DFT results

Formula  Symmetry  System  Method  Remark  Result
extra magnesium atom in amorphous hydrogenated silicon carbide (a-SiC:H) with H content of 42%  -  charge +2, Fermi level at the gap centre, ⟨lowest-energy site⟩ averaged over the simulation cells  DD-PBE0 on r2SCAN geometries  not checked against measurements; the glass is a bond-switching model  solution energy relative to a free Mg atom 1.31 eV
vanadium (V)  Im-3m, #229  bound vacancy–nitrogen pair, N neighboring 5 V, incl. vacancy formation, μ_N from N2(g)  RPBE on rescaled r2SCAN geometries  not checked against measurements; run without spin, though r2SCAN would give the crystal moments; a site further from the vacancy may bind it more  solution energy without ZPE correction -0.03 eV; dissolution energy with r2SCAN zero-point correction 0.00 eV
amorphous SiOC (9 at.% C, no H, modeled as Si42C10O64)  -  one N2 molecule, energetically preferred site in one glass model, centered 3.27 Å from the nearest atom of the unperturbed network, closest approach N–O at 3.07 Å  rev-vdW-DF2 on r2SCAN+rVV10 geometries  not checked against measurements; the glass is a bond-switching model; for the intact gas, which may also react with the glass  ΔE_sol (free gas → dissolved state, negative if exothermic) -0.28 eV
HfO2 (amorphous)  -  one N2 molecule, energetically preferred site in one glass model, centered 2.47 Å from the nearest atom of the unperturbed network, closest approach N–O at 2.50 Å  r2SCAN+rVV10  not checked against measurements; a learned potential made the glass; for the intact gas, which may also react with the glass  ΔE_sol (free gas → dissolved state, negative if exothermic) 0.48 eV; zero-point energy (ZPE) contribution to the energy of solution 0.07 eV
Nb2O5 (amorphous)  -  one He atom, energetically preferred site in one glass model, centered 2.78 Å from the nearest atom of the unperturbed network, closest approach He–O at 2.81 Å  r2SCAN+rVV10  not checked against measurements; a learned potential made the glass  ΔE_sol (free gas → dissolved state, negative if exothermic) -0.03 eV; zero-point energy (ZPE) contribution to the energy of solution 0.03 eV
an extra La atom in amorphous SiO2 with one OH group to six Si  -  charge +1, Fermi level at mid-gap, mean over cells' lowest sites  HSE06 on r2SCAN geometries  not checked against measurements; the glass is a bond-switching model  solution energy relative to a free La atom -8.01 eV
single Cu interstitial in silicon-rich amorphous SiN:H with 13% H content  -  charge -1, Fermi level at the gap centre, ⟨lowest-energy site⟩ averaged over the simulation cells  DD-PBE0 on r2SCAN geometries  not checked against measurements; the glass is a bond-switching model; the guest binds to a flaw of the glass in some cells  solution energy relative to a free Cu atom -1.17 eV
Ta2O5 (amorphous)  -  one H2O molecule, energetically preferred site in one glass model, centered 2.08 Å from the nearest atom of the unperturbed network, closest approach H–O at 1.52 Å  rev-vdW-DF2 on r2SCAN+rVV10 geometries  not checked against measurements; a learned potential made the glass; for the intact gas, which may also react with the glass  ΔE_sol (free gas → dissolved state, negative if exothermic) -1.05 eV
SiO2 (amorphous, densified)  -  one NH3 molecule, energetically preferred site in one glass model, centered 2.12 Å from the nearest atom of the unperturbed network, closest approach N–Si at 1.92 Å  PBE0-D3(BJ) on r2SCAN+rVV10 geometries  not checked against measurements; the glass is a bond-switching model  ΔE_sol (free gas → dissolved state, negative if exothermic) -0.61 eV
scandium trialuminide (Al3Sc)  Pm-3m, #221  interstitial F, energetically preferred site, F with 3 Al and 1 Sc neighbors, HF as the F source, H2 released  DFT-r2SCAN  not checked against measurements  solution energy without ZPE correction 0.73 eV; solution energy E_sol including zero-point energy 0.66 eV
AlTi2C  P6_3/mmc, #194  Ru on the Ti site  RPBE on r2SCAN geometries  not checked against measurements  heat of solution of ruthenium (references: bulk Ru and bulk Ti) 1.13 eV
nickel monosilicide (NiSi)  Pnma, #62  B bound to the Ni vacancy, B with 4 Si and 1 Ni neighbors, incl. vacancy formation, μ_B from B2H6 with H2 released, μ_Ni from pure Ni  PBEsol on rescaled r2SCAN geometries  not checked against measurements  solution energy without ZPE correction 3.12 eV; dissolution energy with r2SCAN zero-point correction 2.79 eV